Computed values

[GGA-PBE] Mn-Fe-Pt compound MnFePt6 (No. 225): formation energy = -0.3 eV/atom
[PET-OMAD-S (machine-learned potential)] PbSiGe2 (No. 156): volume = 26 Å^3/atom
[r2SCAN+D3(BJ)] B3 zinc(II) oxide (remark: doubtful: it includes the strain energy of another functional's geometry): E − EWZ = 8.70 meV per atom
[GGA-PBEsol] Li2MnFeO4 (P2), -1.5% biaxial strain in the (001) plane, other dimensions held: magnetization M = 0.0 Bohr magnetons per atom
[r2SCAN+rVV10] Ta-Ru-Rh-Co compound TaRuRhCo (No. 47), under 7.5 GPa: volume = 13 Å^3/atom
[PBE+D3(BJ)] InGa7Se8 (P3m1), +3.6% shear strain between [1-100] and [0001]: directional harmonic mean hole mass ⟨1/mh*⟩⁻¹ = 0.189 m₀, strain energy = 1.020 meV per atom, shear stress component = 0.348 GPa
[HSE06@PBE] Hf2N2ClBr, sheet: theoretical energy band gap = 3.3 eV
[DFT-LDA] gallium vanadium germanide GaVGe2 (No. 160): electronic density of states near the Fermi level (within about 0.2 eV) = 0.682 states/eV per atom, ⟨vF⟩ = 4.461 10⁵ m/s